Computed values

With DFT (r2SCAN), we obtain for an O atom (bonded to 2 In and 1 Ga; 3.76 Å from the defect) at an O vacancy (charge 0; the missing O was bonded to 2 In and 2 Zn; nearest metals In at 1.7 Å, Zn at 1.8 Å, In at 2.4 Å, Ga at 3.0 Å and Zn at 3.5 Å) in a-InGaZnO4 (remark: such values missed their lab check; a learned potential made the glass; includes a lasting rearrangement of the glass) an oxygen-17 quadrupolar coupling C_Q of 4.93 MHz and a quadrupolar asymmetry parameter η_Q of 0.32.